DFT results

## Cu2SnS3 (Imm2), (010) surface, 11.4 Å film
LDA results
DOS near E<sub>F</sub> (about ±0.2 eV): 0.042 states/eV per atom

## Ag<sub>2</sub>Cu intermetallic (P-3m1, no. 164), Li dopant on an Ag site (LiAg) (site 1 of 3), 1 in 24
HSE06 results
DOS near E<sub>F</sub> (about ±0.4 eV): 0.232 states/eV per atom

## AsAu<sub>2</sub>Ca<sub>2</sub>Sb (P3m1, no. 156), (11-20)-oriented surface, 6.8 Å film
HSE06 results
ionization potential (IP): 4.83 eV

## Mg2C3 (Pnnm), (001) surface, 5.6 Å film
MS-PBEl results
specific surface energy: 1.03 J/m2

## L21 Fe<sub>2</sub>GaTi
PBEsol results
DOS near E<sub>F</sub> (about ±0.4 eV): 0.907 states/eV per atom
degree of spin polarisation around E<sub>F</sub>: -53.36 %
max. atomic spin moment m<sub>s</sub>: 0.580 Bohr magnetons

## Sr2Ag5Al3 (C222)
HSE06 results
DOS near E<sub>F</sub> (about ±0.4 eV): 0.278 states/eV per atom

## CdSe<sub>2</sub>Te<sub>3</sub>Zn<sub>4</sub> (Cm, no. 8), (0 1 0)-oriented surface, 6.3 Å film
r²SCAN+D3(BJ)-ATM+SOC results
remark: doubtful: it includes the strain energy of another functional's geometry
specific surface energy: 0.45 J/m2

## Nb<sub>2</sub>FeRh<sub>9</sub> intermetallic (P4/mmm, no. 123), Pt dopant on a Fe site (PtFe), 1 in 4
PBEsol results
DOS near E<sub>F</sub> (about ±0.4 eV): 0.838 states/eV per atom
degree of spin polarisation around E<sub>F</sub>: 4.85 %
total spin moment per cell: 10.37 Bohr magnetons
max. atomic spin moment m<sub>s</sub>: 3.042 Bohr magnetons

## AsCuGeSe (R3m, no. 160), (11-20)-oriented surface, 5.9 Å film
r²SCAN+SOC results
calculated band-gap energy: 0.00 eV

## magnesium zinc oxide (MgZn<sub>2</sub>O<sub>3</sub>), (10-10) film, about 10 Å thick ({211} on the underlying cubic axes), with Cu for the outermost Zn
PBEsol results
DOS near E<sub>F</sub> (about ±0.2 eV): 0.380 states/eV per atom
degree of spin polarisation around E<sub>F</sub>: -61.72 %
max. atomic spin moment m<sub>s</sub>: 0.335 Bohr magnetons

## BBaN<sub>3</sub>Pb<sub>2</sub> (P4/mmm, no. 123)
r²SCAN results
unit-cell edge length a: 4.078 angstrom
c lattice constant: 8.046 angstrom
crystal density: 7.504 g/cm^3
mean nearest-neighbor separation: 1.940 angstrom
average distance from Pb to the nearest atom: 2.284 angstrom

## HfIrSn intermetallic (Pnma, no. 62)
r²SCAN results
unit-cell edge length a: 6.901 angstrom
lattice constant b: 4.251 angstrom
c lattice constant: 7.901 angstrom
crystal density: 14.02 g/cm^3
mean nearest-neighbor separation: 2.717 angstrom
mean nearest-neighbour (NN) distance of hafnium for a coordination number of 8: 2.928 angstrom

## SrPd<sub>2</sub>InSn intermetallic, (100) film, about 9 Å thick (on the ordered crystal's own axes), with Pb for the outermost Sn
HSEsol results
work function φ: 3.73 eV

## lanthanum rhodium selenide (LaRh<sub>6</sub>Se<sub>8</sub>) (R-3, no. 148), P dopant on a Se site (PSe) (3-fold site), 1 in 16
HSE12 results
DOS near E<sub>F</sub> (about ±0.4 eV): 0.306 states/eV per atom

## InAlP2 (Pmm2), neutral P vacancy (site 5 of 6), 24-atom cell, from the pure elements
r²SCAN results
defect formation enthalpy ΔH<sub>f</sub>: 3.53 eV

## Cr<sub>2</sub>Fe<sub>5</sub> intermetallic (I4/mmm, no. 139)
PBEsol+DMFT results
largest paramagnetic-state d-shell local moment at long times: 1.948 Bohr magnetons
highest instantaneous on-site magnetic moment of the d electrons: 2.433 Bohr magnetons